First-principles data

[r2SCAN] Be2AmSi2O7 (Pmn2_1, #31): calculated band gap = 1.3 eV
[r2SCAN] La2Zn7Sn (P-4m2, #115): plasma frequency = 4.44 eV, rms Fermi velocity = 6.05 ×10⁵ m/s, resistivity times mean free path = 16.0 ×10⁻¹⁶ Ω m², lowest plasma frequency = 3.57 eV, highest plasma frequency = 4.81 eV, resistivity times mean free path along best axis = 13.5 ×10⁻¹⁶ Ω m²
[r²SCAN+rVV10] NpS4Cl4 (C2/m, #12): volume = 27 Å³ per atom
[r2SCAN] Ag3ZnAl4 (Immm, #71): reflectance (450 nm) = 71 %, reflectance (550 nm) = 71 %, reflectance (633 nm) = 69 %, reflectance (650 nm) = 69 %
[r2SCAN] WRh6Zn5 (Cmmm, #65): wavelength (dip in reflectance) = 740 nm, reflectance (dip in reflectance) = 53 %
[r2SCAN] La3Sn4Bi (I4/mcm, #140): interband ε2 (0.5 eV) = 56, interband ε2 (0.75 eV) = 32, interband ε2 (1 eV) = 26, interband ε2 (1.25 eV) = 29, interband ε2 (1.5 eV) = 26, interband ε2 (2 eV) = 21
[r2SCAN] Nb4NiP (P4/mcc) (remark: metallic, and in good metals electrons carry most of the heat): electronic thermal conductivity by Wiedemann Franz at 300 K = 10 W/(m K), bulk over shear modulus = 1.94, longitudinal sound speed = 6.52 km/s, transverse sound speed = 3.61 km/s, mean sound speed = 4.02 km/s, Debye temperature = 479 K, minimum lattice thermal conductivity = 1.2 W/(m K)
[r2SCAN] Cs2AuF6 (C2/m): mean Bader basin volume (Cs) = 33.1 Å³, mean Bader basin volume (Au) = 13.2 Å³, mean Bader basin volume (F) = 15.5 Å³